DFT results

monoclinic CoRuS₄ in P2₁/c | r2SCAN | largest atom-resolved magnetic moment 1.15 μ_B | magnetization 0.13 T | magnitude of the spin polarisation of the Fermi-level density of states 100 % | ferromagnetic stabilization energy relative to the lowest competing magnetic order 27 meV per magnetic atom
tetragonal Nb₅Sb₄ in I4/m | r2SCAN | square root of the Fermi-surface average of v_F² 3.49 10⁵ m/s
CaPdSb in Pnma | r2SCAN | crystallographic density D_x 6.56 g/cc | E_compound − E_competing phases -55 meV atom⁻¹ | atomisation energy per atom 3.92 eV atom⁻¹ | DOS(E_F) 0.46 per eV per atom
rhombohedral (HF)₃(NF₃) in R3̄ | HSE06 | computed E_g (direct) 9.21 eV